Al(110)/ScPtSb(110) junction, lattice match 2
functional: r2SCAN+rVV10
remark: this method failed a lab check: work of separation
work of separation: 1.75 J/m²

Pm-3m HfRu(111) on R-3m CdCl2(0001)
functional: r2SCAN+rVV10
remark: this method failed a lab check: work of separation
work of separation: 1.13 J/m²